Simulation summary

At the HISS level, the (1 1 0) surface plane of Fr₂NbBr₆ (Fm3̄m, no. 225) (slab thickness = 3.8 Å) shows an E_vac − EF of 4.62 eV.
According to OFR2, the (0 0 1) surface plane of TaPt₂ (I4/mmm, no. 139) (slab thickness = 12.6 Å) has an E_vac − EF of 5.31 eV.
According to SOGGA, the (1 1 0) surface plane of L21 NbCo₂Al (slab thickness = 6.3 Å) has an E_vac − EF of 4.43 eV.
According to PBEsol, the (001) surface of CoCu2 (I4/mmm) (16.5 Å film) has an E_vac − EF of 4.72 eV.
At the PBEsol level, a (110) film of Mg3Ir2Ag (about 11 Å thick (on the ordered crystal's own axes), with Pd for the outermost Ag) shows an E_vac − EF of 4.39 eV.
At the BLYP level, the (1 0 1) surface plane of Nb₃IrPt₂ (P4/mmm, no. 123) (slab thickness = 10.9 Å) shows an E_vac − EF of 3.89 eV.
At the r2SCAN+D3(BJ)-ATM level, an iodine-for-selenium substitution (3-fold site) in a sheet of HfSe₃ (1 out of 48) shows an E_vac − EF of 5.42 eV.
At the r²SCAN level, the (1 1 0) surface plane of Nb₈V₂Mo (C2/m, no. 12) (slab thickness = 8.7 Å) shows an E_vac − EF of 3.87 eV.
At the HSE03 level, the (1 1 0) surface plane of Ti₄IrCu (P4/mmm, no. 123) (slab thickness = 6.4 Å) shows an E_vac − EF of 4.03 eV.
According to HSE06, the (1 1 0) surface plane of CaLa₄Au₅ (P4/mmm, no. 123) (slab thickness = 10.4 Å) has an E_vac − EF of 2.83 eV.
According to HISS+SOC, a (100) surface slab of Ni₂InSn₂ (t_film ≈ 9 Å, surface ∥ parent {100}_tet, Sb replacing the outermost Sn) has an E_vac − EF of 4.56 eV.
At the MS-PBEl level, a sheet of ZrReSe4 (C2/m) (1 layer) shows an E_vac − EF of 5.27 eV.
At the LDA level, the (1 1 0) surface plane of ordered Ba₀.₅Ca₀.₅Au (Fm3̄m, no. 225) (slab thickness = 8.0 Å) shows an E_vac − EF of 2.19 eV.
According to BEEF-vdW, the (100) surface of LaIr2In2 (I4/mmm) (6.4 Å film) has an E_vac − EF of 4.20 eV.
At the HISS level, a (100) film of CaPd4In2 (about 8 Å thick (on the ordered crystal's own axes)) shows an E_vac − EF of 4.28 eV.
According to PBEsol, the (1 0 0) surface plane of RbCuFCl₂ (I4/mcm, no. 140) (slab thickness = 14.6 Å) has an E_vac − EF of 6.25 eV.
At the BEEF-vdW level, the (101) surface of TiCuGeSi (P4/nmm) (10.0 Å film) shows an E_vac − EF of 5.13 eV.
According to HSE06, the (110) surface of IrCu8 (I4/mmm) (10.8 Å film) has an E_vac − EF of 4.23 eV.
According to PBEsol, the (1 0 0) surface plane of CuFeSb (P4/nmm, no. 129) (slab thickness = 7.7 Å) has an E_vac − EF of 4.53 eV.
At the BEEF-vdW level, the (1 1 0) surface plane of Pt₄Ni (I4/m, no. 87) (slab thickness = 4.3 Å) shows an E_vac − EF of 5.66 eV.
According to HSE12s, a (100) surface slab of HfTi₂Al₂ (approximately 7 Å thick, indexed in the ordered unit cell, with Ga on the outermost Al sites) has an E_vac − EF of 4.00 eV.
At the HSE06 level, a (100) surface slab of Pd₄AgSn (approximately 8 Å thick, indexed in the ordered unit cell, with Cu on the outermost Pd sites) shows an E_vac − EF of 4.22 eV.
At the PBEsol level, the (1 0 0) surface plane of η-AuSn₄ (Ccce, no. 68) (slab thickness = 6.6 Å) shows an E_vac − EF of 4.13 eV.
At the r²SCAN level, the (1 0 1) surface plane of IrRh₂Al₃ (P4/mmm, no. 123) (slab thickness = 11.3 Å) shows an E_vac − EF of 3.93 eV.
According to PBEsol, the (1 0 1) surface plane of Sr₄SnP (P4/mmm, no. 123) (slab thickness = 4.4 Å) has an E_vac − EF of 2.16 eV.
At the HSE06 level, the (1 0 0) surface plane of Sr₂Cu₃O₅ (Cmmm, no. 65) (slab thickness = 7.8 Å) shows an E_vac − EF of 4.61 eV.
At the LDA level, a (111) surface slab of Cu₂P (about 12 Å thick, with gold in place of the outermost copper) (remark: doubtful) shows an E_vac − EF of 4.93 eV.
At the r2SCAN+D3(BJ) level, the (1 0 1) surface plane of Mg₅Y (P4/mmm, no. 123) (slab thickness = 16.7 Å) shows an E_vac − EF of 3.62 eV.
According to LDA, the (1 1 1) surface plane of Y₃Al (Pm3̄m, no. 221) (slab thickness = 8.2 Å) has an E_vac − EF of 3.65 eV.
At the PBEsol level, the (1 1 0) surface plane of Sc₄TiN₅ (I4/mmm, no. 139) (slab thickness = 6.6 Å) shows an E_vac − EF of 2.73 eV.
At the r2SCAN+rVV10 level, the (100) surface of RhNi4 (I4/m) (8.4 Å film) shows an E_vac − EF of 4.74 eV.
At the r2SCAN+SOC level, the (0 1 0) surface plane of SrLa₅Au₆ (Cmmm, no. 65) (slab thickness = 7.9 Å) shows an E_vac − EF of 2.85 eV.